r²SCAN gives FeAl₃N₄ [P6₃mc] a G of 106 GPa and an E of 272 GPa.
r²SCAN gives BeGa₂GeN₄ [Pmn2₁] a G of 131 GPa and an E of 322 GPa.
r²SCAN gives B2 osmium monosilicide a G of 147 GPa and an E of 383 GPa.
r2SCAN+rVV10 gives Li₂Sr₃Ge₃ [Cmcm] a G of 23 GPa and an E of 58 GPa.